{"compound": "Zr₂Sn (100) surface", "space_group": "No. 129", "system": "thickness t = 4.1 Å", "method": "GGA-PBEsol", "work function Φ [eV]": 3.85}
{"compound": "Mg2AlIn3Te8", "space_group": "C2", "method": "sX-LDA", "CBM effective mass [m_0]": 0.16}
{"compound": "TiCo₂Al₂ (110) surface", "space_group": "No. 107", "system": "thickness t = 11.9 Å", "method": "r²SCAN", "near-Fermi-level density of states (DOS, window half-width ≈ 0.2 eV) [states/eV per atom]": 0.706}
{"compound": "TlCuZrSe3", "space_group": "Cmcm", "system": "(110) surface, 7.4 Å film", "method": "r²SCAN", "surface energy per unit area [J/m2]": 0.42}
{"compound": "Sn₂Se₃ (tin sesquiselenide)", "space_group": "No. 167", "system": "(0001) surface, thickness t = 9.7 Å", "method": "r²SCAN+D3(BJ)", "near-Fermi-level density of states (DOS, window half-width ≈ 0.2 eV) [states/eV per atom]": 0.643}
{"compound": "InGa₃P₂As₂", "space_group": "No. 115", "method": "HSE06", "theoretical maximum bandgap in the neighbourhood of the Fermi energy [eV]": 1.519, "theoretical occupied-unoccupied gap [eV]": 1.519}
{"compound": "Sr₂TeH₂", "space_group": "No. 12", "method": "HSE06", "remark": "doubtful", "hole conductivity effective mass (directional harmonic mean) [m_0]": 0.631}
{"compound": "NiPd₃Ge₄", "space_group": "No. 9", "method": "r²SCAN", "atomic volume [A^3/atom]": 15.5}
{"compound": "Hf3Co2Ni2Si5", "space_group": "Pmm2", "system": "neutral H interstitial, 24-atom cell, from the pure elements", "method": "r²SCAN+rVV10", "remark": "doubtful: it includes the strain energy of another functional's geometry", "E_form [eV]": 0.13}
{"compound": "HfIrGe", "space_group": "No. 186", "system": "neutral missing Ir atom, 36 atoms per supercell", "method": "r²SCAN", "mean radial displacement of the defect's first coordination shell (positive outward) [Å]": -0.092, "largest atomic shift in the host crystal [Å]": 0.149}
{"compound": "Sc₃Si", "space_group": "No. 62", "system": "neutral missing Sc atom (3-fold site), 32-atom simulation cell, Sc-rich chemical potentials", "method": "HSE06", "remark": "doubtful: it includes the strain energy of another functional's geometry", "E_form [eV]": 2.32}
{"compound": "Cd₄ZnSTe₄", "space_group": "No. 8", "system": "neutral missing Te atom (site 2 of 4), 30 atoms per supercell", "method": "HSE06", "theoretical maximum bandgap in the neighbourhood of the Fermi energy [eV]": 1.830, "theoretical occupied-unoccupied gap [eV]": 1.830}
{"compound": "Ti3Cu4", "space_group": "I4/mmm", "system": "W substituting for Ti (10-fold site), 1 in 15", "method": "r²SCAN", "substitution energy [eV]": 1.75}
{"compound": "AgCl", "space_group": "P42/mnm", "system": "(100) surface, 14.1 Å film", "method": "HSE12", "theoretical band gap [eV]": 2.89, "lab value": "bulk AgCl (rock-salt, Fm-3m): band gap 3.2 eV (300 K, indirect)"}
{"compound": "Cd₃ZnS₄", "space_group": "No. 38", "system": "neutral missing Cd atom (site 1 of 2), 32-site supercell, all Δμ = 0 relative to the elemental phases", "method": "MACE-MPA-0 (machine-learned potential)", "E_form [eV]": 2.59}
{"compound": "Rb2LiTiCl6", "space_group": "P-3m1", "system": "(10-10) surface, 18.1 Å film", "method": "GGA-PBEsol", "magnetic moment per atom [μB/atom]": 0.10}
{"compound": "Mg₂HfO₄ (100) surface", "space_group": "No. 12", "system": "thickness t = 15.8 Å", "method": "r²SCAN+rVV10", "remark": "doubtful: it includes the strain energy of another functional's geometry", "surface energy per unit area [J/m2]": 0.95}
{"compound": "Ca₂ScPd₃", "system": "(101)-cut slab, ~10 Å thick, indexed on the ordered crystal's axes, outermost Ca replaced by Li", "method": "MVS", "work function Φ [eV]": 3.56}
{"compound": "BaCuSi", "space_group": "P4/nmm", "system": "(100) surface, 10.4 Å film", "method": "GGA-PBEsol", "work function Φ [eV]": 2.84}
{"compound": "Y₂Pd₄ZnSi₃", "space_group": "No. 115", "system": "Zn-site Au, on 1 of 4 sublattice sites", "method": "r²SCAN", "lattice parameter a [Å]": 4.162, "c-axis lattice parameter [Å]": 10.07, "average bond length at the dopant site (4 nearest neighbors) [Å]": 2.625, "atomic volume change ΔΩ/Ω_0 [%]": 0.759}
{"compound": "HfVS₂Se₂", "system": "two-dimensional crystal", "method": "HSE06", "remark": "doubtful", "work function Φ [eV]": 5.99}
{"compound": "ZrTiN₂ (001) surface", "space_group": "No. 141", "system": "thickness t = 6.6 Å", "method": "HSE06", "near-Fermi-level density of states (DOS, window half-width ≈ 0.2 eV) [states/eV per atom]": 0.350}
{"compound": "HfTiGe4", "space_group": "Amm2", "method": "GGA-PBEsol", "lattice parameter a [Å]": 3.717, "b-axis lattice constant [Å]": 3.719, "c-axis lattice parameter [Å]": 14.43, "volumetric mass density [g/cm3]": 8.606, "mean NN distance [Å]": 2.637, "smallest interatomic separation [Å]": 2.582}
{"compound": "Y3CuAl3Ge2", "space_group": "P-62m", "system": "(10-10) surface, 6.0 Å film", "method": "LDA", "near-Fermi-level density of states (DOS, window half-width ≈ 0.2 eV) [states/eV per atom]": 0.344}